Calculated properties

GGA-PBEsol predicts that the (100) surface of V3Si2 (space group P4/mbm) (12.6 Å film) has a vacuum work function of 4.54 eV.
GGA-PBEsol gives Mg3Cd2BeS3Te3 (space group Cm) an electron effective mass m* of 0.19 m0.
GGA-PBEsol gives an iron-for-copper substitution (Fe(Cu)) in tetragonal SrCu2B2O6 (space group I4/mcm, tetragonal) (1 in 8) (remark: not the ground state) a net spin magnetic moment per cell of 9 μB and a maximum site-projected spin moment of 2.166 μB.
r²SCAN predicts that the (010) surface of Hf4RhPd (space group Cmmm) (10.5 Å film) has an average nearest-neighbor distance of 2.759 angstrom, a height difference between the highest and lowest nuclei in the film of 8.439 angstrom and a minimum nearest-neighbour distance of 2.670 angstrom.